Q: What does r2SCAN give for CsGeF3 (R3c, #161)?
A: The ρ_calc is 3.979 g/cm^3, the average nearest-neighbor distance ⟨d_NN⟩ is 2.095 Å, the unit-cell edge length a is 7.030 Å, the cell parameter along the c axis is 15.36 Å and the mean distance between the germanium site and the 6 closest atoms is 2.462 Å.

Task: estimate the r2SCAN result for AlHfZn (I4mm, #107).
Answer: ρ_calc 8.865 g/cm^3, average nearest-neighbor distance ⟨d_NN⟩ 2.747 Å, unit-cell edge length a 3.027 Å, cell parameter along the c axis 11.07 Å and mean distance between the aluminum site and the 12 closest atoms 2.873 Å